Calculated properties

According to hybrid DFT (HSE06), Ir3Ga2Al(110) surface (P4/mmm) (8.5 Å film) (remark: doubtful) has an average DOS within approximately ±0.2 eV of the Fermi level of 0.352 states/eV per atom.

According to DFT (PBEsol), Ti2SnN (P6_3/mmc) has an average DOS within approximately ±0.2 eV of the Fermi level of 0.729 states/eV per atom, an arithmetic mean of the Voigt and Reuss shear moduli of 80.79 GPa, a polycrystalline Young's modulus (Hill) of 204.7 GPa, an elastic stiffness constant C11 of 230.4 GPa, an elastic stiffness constant C12 of 71.26 GPa and an elastic stiffness constant C13 of 115.3 GPa.

At the DFT-LDA level, Pd6CuAl2(001) surface (Fmmm) (12.1 Å film) shows an average DOS within approximately ±0.2 eV of the Fermi level of 0.304 states/eV per atom.

According to r2SCAN+rVV10, CaLaNi4Ge2(11-20) surface (P-6m2) (10.2 Å film) has an average DOS within approximately ±0.2 eV of the Fermi level of 0.647 states/eV per atom.